First-principles data

We ran DFT-r2SCAN on CSi₇ (P-4m2) (uniaxial [110] strain of +3%, laterally clamped) and found that its calculated band gap is 0.00 eV.

We ran DFT-PBEsol on ordered IrNiGe₁.₅Si₀.₅ (Pm) and found that its density of states within about 0.2 eV of the Fermi level is 0.270 states/eV per atom.